DFT results

Calculations on silicon on the gallium site near the interface of a-SiO₂ on a-InGaZnO₄ (2.5 Å from interface 1 on the amorphous InGaZnO₄ side) with HSE06 hybrid DFT (remark: one site in one model; shallow levels aren't counted) yield a stable charge q between the valence and conduction band edges of a-InGaZnO₄ of 1 e. Calculations on V_O with added H near the a-Al₂O₃/a-InGaZnO₄ interface (5.1 Å from interface 2 on the amorphous Al₂O₃ side) with TASK (remark: one site in one model; shallow levels aren't counted; the passivant doesn't stay bonded at the defect; includes a wider rearrangement of the stack; its depth differs with its charge) yield a stable charge q between the valence and conduction band edges of a-InGaZnO₄ of 3 e. Calculations on vacant O site near the boundary between non-crystalline HfO₂ and non-crystalline InGaZnO₄ (interface 2, depth 4.4 Å into a-HfO₂, 3 hafnium neighbors) with HSE06 hybrid DFT (remark: one site in one model; shallow levels aren't counted; a lower structure may be missing) yield a stable charge q between the valence and conduction band edges of a-InGaZnO₄ of 2 e.